Calculated properties

DFT (PBEsol) gives monoclinic NaSnF2Br [P21/m, no. 11] a mean atomic volume of 20 Å³/atom.